| crystal | system | method | result |
|---|---|---|---|
| intermediate in the aqueous cleavage of the Si-Ge bond of Si(OH)-Ge at a corner of a ten-atom cage cut from silicon and capped with H, as on a (111) face, with Si elsewhere (a cluster model of SiGe) by OH⁻ | 3 further explicit waters, etchant at 1 mol/L, direct path with no adduct; at this point: with the bond broken and a new group on the center | B3LYP-D4/C-PCM | Si–Ge distance to the leaving group 3.448 Å |
| the intermediate in the aqueous oxidation of the Si-Ge bond of Si(GeH3)2(OH)-GeH3 (a cluster model of SiGe) by H2O2 with HF | 3 further explicit waters, etchant at 1 mol/L, its parts already together, multistep oxidation; at this point: adduct | B3LYP-D4/C-PCM | Si–Ge distance to the leaving group 2.397 Å |
| first transition state for cleavage of the Si–Ge bond in the SiGe cluster model SiH(GeH3)(OH)-GeH3 by NH2O⁻ in aqueous solution | 3 further explicit waters, etchant at 1 mol/L, associative path; at this point: Si-O forms and H transfer | B3LYP-D4/C-PCM | Si–Ge distance to the leaving group 2.395 Å; imaginary-mode frequency νi (magnitude) 118 cm^-1; interatomic distance r(Si-O) for the developing bond 2.373 Å; entering group–reaction centre–leaving group angle 82 deg |
| the second intermediate in the aqueous cleavage of the Si-Ge bond of Si(OH)2-Ge on an edge of a ten-atom cage cut from silicon and capped with H, as on a (100) face, with Si elsewhere (a cluster model of SiGe) by F⁻ | 3 further explicit waters, etchant at 1 mol/L, associative path; at this point: with the bond broken and a new group on the center | B3LYP-D4/C-PCM | Si–Ge distance to the leaving group 4.261 Å; interatomic distance between Si and F in the new bond 1.630 Å; angle between the newly bound group and the leaving group at the reaction center 97 deg |